* Ir₇Ni (space group Fm3̄m), +3% uniaxial strain along [110], other dimensions held: PET-OMat-S (machine-learned potential) E_strained − E_unstrained 20.15 meV atom⁻¹, axial stress under uniaxial loading (tensile positive) 14.49 GPa
* GaAl5SbAs5 (space group Pmm2), +1.5% shear strain between [100] and [010]: PET-OMAD-S (machine-learned potential) E_strained − E_unstrained 0.415 meV atom⁻¹, shearing stress 0.362 GPa
* TaMo15 (space group Pm-3m), +1.5% biaxial strain in the (001) plane: DFT (PBEsol) (remark: doubtful) E_strained − E_unstrained 11.64 meV atom⁻¹
* Ti₂CuAl₂ (space group I4mm), +2% biaxial strain in the (001) plane, other dimensions held: EAM (force field) (remark: doubtful: it relaxed to a cell whose proportions differ from the given one's by over 8%) E_strained − E_unstrained 6.404 meV atom⁻¹, ⟨σ_∥⟩ (tension positive) 2.925 GPa
* C2H6N10S2 (space group P-1), +1% biaxial strain in the (001) plane, other dimensions held: rVV10 E_strained − E_unstrained 0.389 meV atom⁻¹, ⟨σ_∥⟩ (tension positive) 0.573 GPa
* L10 MnGa (space group P4/mmm), +3% uniaxial strain along [110]: PET-OMat-S (machine-learned potential) (remark: not the ground state; doubtful: it relaxed to a cell whose proportions differ from the given one's by over 8%) E_strained − E_unstrained 4.031 meV atom⁻¹, axial stress under uniaxial loading (tensile positive) 3.105 GPa
* BaCuO₂ (space group Cmmm), +1.6% uniaxial strain along [010], other dimensions held: BEEF-vdW E_strained − E_unstrained 2.466 meV atom⁻¹, axial stress under uniaxial loading (tensile positive) 3.262 GPa
* MgVO₃ (space group Cmcm), -3% biaxial strain in the (010) plane: MACE-MPA-0 (machine-learned potential) E_strained − E_unstrained 14.35 meV atom⁻¹, ⟨σ_∥⟩ (tension positive) -5.314 GPa
* MgIn2HfO6 (space group R-3), -0.5% uniaxial strain along [1-100]: r2SCAN meta-GGA E_strained − E_unstrained 0.251 meV atom⁻¹, axial stress under uniaxial loading (tensile positive) -1.063 GPa
* Cd₆S₂SeTe₃ (space group P3m1), -1.6% biaxial strain in the (10-10) plane: Stillinger-Weber (force field) E_strained − E_unstrained 4.489 meV atom⁻¹, ⟨σ_∥⟩ (tension positive) -1.525 GPa
* TiCo (space group Pm3̄m), -3.6% uniaxial strain along [111]: MEAM (force field) E_strained − E_unstrained 16.72 meV atom⁻¹, axial stress under uniaxial loading (tensile positive) -12.29 GPa
* In₂GaAlN₄ (space group Imm2), +2% biaxial strain in the (001) plane, other dimensions held: SevenNet-l3i5 (machine-learned potential) E_strained − E_unstrained 9.086 meV atom⁻¹, ⟨σ_∥⟩ (tension positive) 5.106 GPa
* BeMg2SeTe2 (space group Imm2), +1.2% biaxial strain in the (010) plane: PET-OMat-S (machine-learned potential) E_strained − E_unstrained 1.935 meV atom⁻¹, ⟨σ_∥⟩ (tension positive) 0.901 GPa
* In4Al3NAs6 (space group R3m), +4.5% biaxial strain in the (0001) plane, other dimensions held: r2SCAN meta-GGA E_strained − E_unstrained 45.02 meV atom⁻¹, ⟨σ_∥⟩ (tension positive) 6.080 GPa
* Ag₃Al₅ (space group Cm), +2% biaxial strain in the (001) plane: EAM (force field) E_strained − E_unstrained 5.112 meV atom⁻¹, ⟨σ_∥⟩ (tension positive) 2.245 GPa
* ordered HgSe₀.₁₂₅Te₀.₈₇₅ (space group Pmm2), +2.4% biaxial strain in the (001) plane: Stillinger-Weber (force field) E_strained − E_unstrained 5.604 meV atom⁻¹, ⟨σ_∥⟩ (tension positive) 1.118 GPa
* ZrPtSi (space group Pnma), +2% uniaxial strain along [001]: PET-OMat-S+D3(BJ) (machine-learned potential) E_strained − E_unstrained 5.655 meV atom⁻¹, axial stress under uniaxial loading (tensile positive) 5.561 GPa
* SiO2 (space group Cc), -0.75% biaxial strain in the (001) plane: non-SCC DFTB (tight binding) E_strained − E_unstrained 0.329 meV atom⁻¹, ⟨σ_∥⟩ (tension positive) -0.505 GPa
* CuHg₂AlSe₄ (space group Cm), +2% uniaxial strain along [001], other dimensions held: PET-MAD-S 1.6 (machine-learned potential) E_strained − E_unstrained 1.350 meV atom⁻¹, axial stress under uniaxial loading (tensile positive) 0.249 GPa
* MgPbSSe (space group R3m), +1.2% uniaxial strain along [0001]: DFT-LDA E_strained − E_unstrained 0.766 meV atom⁻¹, axial stress under uniaxial loading (tensile positive) 0.950 GPa
* Cu₂Al₃ (space group P3̄m1), +2.4% uniaxial strain along [1-100], other dimensions held: PET-OMAD-S (machine-learned potential) E_strained − E_unstrained 4.024 meV atom⁻¹, axial stress under uniaxial loading (tensile positive) 3.568 GPa
* BaEuAg₂Cu₂Ge₄ (space group C222), -1% uniaxial strain along [001]: CHGNet 0.3.0 (machine-learned potential) E_strained − E_unstrained 0.146 meV atom⁻¹, axial stress under uniaxial loading (tensile positive) -0.208 GPa
* Y₂Fe₂In (space group Cmmm), +1.6% biaxial strain in the (010) plane: SevenNet-l3i5 (machine-learned potential) E_strained − E_unstrained 2.902 meV atom⁻¹, ⟨σ_∥⟩ (tension positive) 1.343 GPa
* TaNb₃As₂P₂ (space group Cm), +0.75% biaxial strain in the (001) plane: DFT (PBEsol) E_strained − E_unstrained 1.392 meV atom⁻¹, ⟨σ_∥⟩ (tension positive) 2.018 GPa